When Os at the Hf position (Os_Hf) in monoclinic hafnium dioxide (space group P2_1/c, No. 14) (charge -3, spin 1/2, about C1 symmetry, nucleus: Hf with 7 O at 2.05 to 2.21 Å, 3.52 Å from the atom with the most spin, mean of 2 alike) is calculated with DD-PBE0 on HSE06 geometries (remark: hardly checked against measurements for such a metal; this charge is never the stable one; the isotropic part lacks core polarization), the isotropic ¹⁷⁷Hf hyperfine coupling a is 9.41 MHz and the axial ¹⁷⁷Hf hyperfine coupling b (A∥ = a + 2b) is 0.62 MHz.